[r2SCAN meta-GGA] Ga2CuBaSi (Imm2, #44): ε2^inter(0.5 eV) = 43, ε2^inter(0.75 eV) = 34, ε2^inter(1 eV) = 19, ε2^inter(1.25 eV) = 18, ε2^inter(1.5 eV) = 19, ε2^inter(2 eV) = 20
[r2SCAN meta-GGA] Pt4NiFe4 (I4/mmm, #139): ε2^inter(0.5 eV) = 65, ε2^inter(0.75 eV) = 35, ε2^inter(1 eV) = 32, ε2^inter(1.25 eV) = 34, ε2^inter(1.5 eV) = 32, ε2^inter(2 eV) = 26
[r2SCAN meta-GGA] Cu4SrSbP2 (P4/mmm, #123): ε2^inter(0.5 eV) = 44, ε2^inter(0.75 eV) = 46, ε2^inter(1 eV) = 22, ε2^inter(1.25 eV) = 18, ε2^inter(1.5 eV) = 10, ε2^inter(2 eV) = 7.4
[r2SCAN meta-GGA] Ga5Sc4Si2 (P2/m, #10): ε2^inter(0.5 eV) = 71, ε2^inter(0.75 eV) = 45, ε2^inter(1 eV) = 37, ε2^inter(1.25 eV) = 26, ε2^inter(1.5 eV) = 22, ε2^inter(2 eV) = 21
[r2SCAN meta-GGA] MgPt2Al2 (Pmmn): ε2^inter(0.5 eV) = 98, ε2^inter(0.75 eV) = 57, ε2^inter(1 eV) = 33, ε2^inter(1.25 eV) = 21, ε2^inter(1.5 eV) = 14, ε2^inter(2 eV) = 9.4
[r2SCAN meta-GGA] Ir2RhRuLa6 (R3, #146): ε2^inter(3 eV) = 16, ε2^inter(5 eV) = 7.3
[r2SCAN meta-GGA] SnMg2S (R-3m, #166): ε2^inter(3 eV) = 5.7, ε2^inter(5 eV) = 6.7
[r2SCAN meta-GGA] IrV2N (R-3m, #166): ε2^inter(3 eV) = 21, ε2^inter(5 eV) = 8.4
[r2SCAN meta-GGA] Pt8CaSrB2 (P6/mmm, #191): ε2^inter(3 eV) = 13, ε2^inter(5 eV) = 4.6
[r2SCAN+rVV10] TbSb2 (Cmce): ε2^inter(0.5 eV) = 47, ε2^inter(0.75 eV) = 27, ε2^inter(1 eV) = 24, ε2^inter(1.25 eV) = 20, ε2^inter(1.5 eV) = 15, ε2^inter(2 eV) = 13
[r2SCAN meta-GGA] Mo5W6Ta (Immm, #71): ε2^inter(3 eV) = 24, ε2^inter(5 eV) = 23
[r2SCAN meta-GGA] PtHfY (P4/nmm, #129): ε2^inter(0.5 eV) = 37, ε2^inter(0.75 eV) = 17, ε2^inter(1 eV) = 14, ε2^inter(1.25 eV) = 15, ε2^inter(1.5 eV) = 17, ε2^inter(2 eV) = 18